Calculated properties

DFT (PBE) predicts that PtSb (P6$_3$/mmc) (fixed NiSb cell) has a density of states N(E) averaged over approximately E$_F$ ± 0.2 eV of 0.323 states/eV per atom, a Fermi velocity averaged over the Fermi surface of 8.609 10⁵ m/s, an isotropically averaged Drude plasma energy of 6.940 eV, a basal-plane Drude plasma energy ħω_p of 7.021 eV, an ω$_p$ ∥ c of 6.773 eV and a bulk resistivity × MFP, directional mean of 10.54 10⁻¹⁶ Ω m².